| Formula | Space group | Method | Result |
|---|---|---|---|
| Cs3Cu5O4 | P21/c, monoclinic | r²SCAN+U | volumetric mass density 4.71 g/cm^3; energy relative to competing phases -4 meV per atom |
| Be5PoTe4 | I-4m2 | r²SCAN+rVV10 | volumetric mass density 5.55 g/cm^3; energy relative to competing phases 3 meV per atom; atomization energy per atom 3.58 eV/atom |
| SrZnOTe | P3m1, trigonal | r2SCAN meta-GGA | volumetric mass density 5.26 g/cm^3; energy relative to competing phases 31 meV per atom; atomization energy per atom 3.89 eV/atom |
| IrSi3As3 | P1, triclinic | r2SCAN meta-GGA | volumetric mass density 6.38 g/cm^3; atomization energy per atom 4.48 eV/atom |
| Sc5O6 | C2/m, monoclinic | r2SCAN meta-GGA | volumetric mass density 4.19 g/cm^3; energy relative to competing phases 82 meV per atom; atomization energy per atom 6.81 eV/atom; electronic DOS g(EF) 0.36 per eV per atom |
| Cs2PbGe | I-42d, tetragonal | r2SCAN meta-GGA | volumetric mass density 5.16 g/cm^3; energy relative to competing phases 17 meV per atom; atomization energy per atom 2.36 eV/atom |
| Hf6Ti3Ta3WAl8 | Cmm2, orthorhombic | DFT (PBEsol) | volumetric mass density 9.82 g/cm^3; energy relative to competing phases 42 meV per atom; electronic DOS g(EF) 0.67 per eV per atom |
| Mn2AlHf2N5 | R3m, rhombohedral | r2SCAN meta-GGA | volumetric mass density 7.86 g/cm^3; energy relative to competing phases 25 meV per atom; atomization energy per atom 6.04 eV/atom |